Computed values

Task: estimate the scalar-relativistic r²SCAN result for a pair of neutral Ar and Ge atoms in vacuum (lowest electronic state found, relative to the separate atoms) (remark: not checked against measurements).
Answer: interaction energy (1.8 Å apart) 4.028 eV, interaction energy (2 Å apart) 1.775 eV, interaction energy (2.2 Å apart) 0.732 eV, interaction energy (2.4 Å apart) 0.257 eV, interaction energy (2.6 Å apart) 0.050 eV and interaction energy (2.8 Å apart) -0.030 eV

Q: What does scalar-relativistic MP2 give for a pair of neutral Li and Hf atoms in vacuum (lowest electronic state found, relative to the separate atoms) (remark: not checked against measurements; lacks spin-orbit coupling, which matters here)?
A: The interaction energy (0.7 Å apart) is 120.1 eV, the interaction energy (0.8 Å apart) is 75.60 eV, the interaction energy (0.9 Å apart) is 48.44 eV, the interaction energy (1 Å apart) is 31.23 eV, the interaction energy (1.1 Å apart) is 20.33 eV and the interaction energy (1.2 Å apart) is 13.51 eV.

Q: What does scalar-relativistic r²SCAN give for a pair of neutral Xe and Cs atoms in vacuum (lowest electronic state found, relative to the separate atoms) (remark: not checked against measurements)?
A: The interaction energy (1.4 Å apart) is 95.38 eV, the interaction energy (1.5 Å apart) is 70.89 eV, the interaction energy (1.6 Å apart) is 53.50 eV, the interaction energy (1.8 Å apart) is 30.29 eV, the interaction energy (2 Å apart) is 16.96 eV and the interaction energy (2.2 Å apart) is 9.549 eV.

Task: estimate the scalar-relativistic ωB97M-V result for a pair of neutral F and Nb atoms in vacuum (lowest electronic state found, relative to the separate atoms) (remark: not checked against measurements).
Answer: interaction energy (1.1 Å apart) 25.17 eV, interaction energy (1.2 Å apart) 12.84 eV, interaction energy (1.3 Å apart) 4.975 eV, interaction energy (1.4 Å apart) 0.060 eV, interaction energy (1.5 Å apart) -2.865 eV and interaction energy (1.6 Å apart) -4.468 eV

Task: estimate the scalar-relativistic LDA result for a pair of neutral Nb and Mo atoms in vacuum (lowest electronic state found, relative to the separate atoms) (remark: not checked against measurements).
Answer: interaction energy (1.3 Å apart) 30.94 eV, interaction energy (1.4 Å apart) 14.37 eV, interaction energy (1.5 Å apart) 4.389 eV, interaction energy (1.6 Å apart) -1.360 eV, interaction energy (1.8 Å apart) -5.736 eV and interaction energy (2 Å apart) -6.168 eV

Task: estimate the scalar-relativistic CCSD(T) result for a pair of neutral Mo and Tl atoms in vacuum (lowest electronic state found, relative to the separate atoms) (remark: not checked against measurements; lacks spin-orbit coupling, which matters here).
Answer: interaction energy (1.8 Å apart) 11.27 eV, interaction energy (2 Å apart) 4.682 eV, interaction energy (2.2 Å apart) 1.478 eV, interaction energy (2.4 Å apart) 0.008 eV and interaction energy (2.6 Å apart) -0.787 eV

Q: What does scalar-relativistic PBE0 give for an isolated pair of neutral Ne and Sr atoms (lowest electronic state found, relative to the separate atoms) (remark: not checked against measurements)?
A: The interaction energy (3 Å apart) is 0.125 eV, the interaction energy (3.25 Å apart) is 0.074 eV and the interaction energy (3.5 Å apart) is 0.040 eV.

Task: estimate the scalar-relativistic LDA result for a pair of neutral Kr and Ta atoms in vacuum (lowest electronic state found, relative to the separate atoms) (remark: not checked against measurements).
Answer: interaction energy (0.8 Å apart) 540.7 eV, interaction energy (0.9 Å apart) 336.2 eV and interaction energy (1 Å apart) 214.2 eV

Task: estimate the scalar-relativistic MP2 result for a pair of neutral Nb and La atoms in vacuum (lowest electronic state found, relative to the separate atoms) (remark: not checked against measurements).
Answer: interaction energy (0.8 Å apart) 635.2 eV, interaction energy (0.9 Å apart) 402.4 eV, interaction energy (1 Å apart) 261.6 eV, interaction energy (1.1 Å apart) 168.7 eV, interaction energy (1.2 Å apart) 110.2 eV and interaction energy (1.3 Å apart) 70.97 eV

Task: estimate the scalar-relativistic ωB97M-V result for an isolated pair of neutral Ge and Tl atoms (lowest electronic state found, relative to the separate atoms) (remark: not checked against measurements).
Answer: interaction energy (0.35 Å apart) 8949.0 eV, interaction energy (0.4 Å apart) 6165.2 eV, interaction energy (0.45 Å apart) 4361.2 eV, interaction energy (0.5 Å apart) 3116.0 eV, interaction energy (0.6 Å apart) 1645.0 eV and interaction energy (0.7 Å apart) 935.5 eV

Task: estimate the scalar-relativistic LDA result for an isolated pair of neutral Pd and Cs atoms (lowest electronic state found, relative to the separate atoms) (remark: not checked against measurements).
Answer: interaction energy (0.8 Å apart) 690.1 eV, interaction energy (0.9 Å apart) 436.9 eV, interaction energy (1 Å apart) 273.7 eV, interaction energy (1.1 Å apart) 171.1 eV, interaction energy (1.2 Å apart) 107.1 eV and interaction energy (1.3 Å apart) 67.23 eV

Q: What does scalar-relativistic MP2 give for a pair of neutral C and Pb atoms in vacuum (lowest electronic state found, relative to the separate atoms) (remark: not checked against measurements)?
A: The interaction energy (0.7 Å apart) is 264.8 eV.

Task: estimate the scalar-relativistic r²SCAN result for a pair of neutral Ar and Se atoms in vacuum (lowest electronic state found, relative to the separate atoms) (remark: not checked against measurements).
Answer: interaction energy (3 Å apart) 0.095 eV and interaction energy (3.25 Å apart) 0.022 eV

Task: estimate the scalar-relativistic Hartree-Fock result for a pair of neutral Xe and Hf atoms in vacuum (lowest electronic state found, relative to the separate atoms) (remark: not checked against measurements).
Answer: interaction energy (0.9 Å apart) 484.0 eV, interaction energy (1 Å apart) 316.7 eV and interaction energy (1.1 Å apart) 212.7 eV

Q: What does scalar-relativistic MP2 give for an isolated pair of neutral K and Y atoms (lowest electronic state found, relative to the separate atoms) (remark: not checked against measurements)?
A: The interaction energy (1.5 Å apart) is 24.03 eV, the interaction energy (1.6 Å apart) is 17.27 eV, the interaction energy (1.8 Å apart) is 9.069 eV, the interaction energy (2 Å apart) is 4.980 eV, the interaction energy (2.2 Å apart) is 2.982 eV and the interaction energy (2.4 Å apart) is 1.862 eV.

Task: estimate the scalar-relativistic MP2 result for a pair of neutral He and Nb atoms in vacuum (lowest electronic state found, relative to the separate atoms) (remark: not checked against measurements).
Answer: interaction energy (0.07 Å apart) 9746.5 eV, interaction energy (0.1 Å apart) 5695.8 eV, interaction energy (0.125 Å apart) 3945.8 eV, interaction energy (0.15 Å apart) 2858.9 eV, interaction energy (0.2 Å apart) 1661.3 eV and interaction energy (0.25 Å apart) 1073.7 eV